Task: estimate the PET-MAD-S 1.6+D3(BJ) (machine-learned potential) result for ordered Cs1.5Rb0.5KSb (P3m1).
Answer: lowest Γ-point phonon frequency excluding acoustic modes (imaginary reported as negative) 32.63 cm⁻¹

Task: estimate the PBEsol result for substitutional Co on the Ir site (CoIr) (site 1 of 3) in La$_2$TiIr$_4$Ge$_3$ (C222) (on 1 of 12 sublattice sites).
Answer: substitution energy 0.6 eV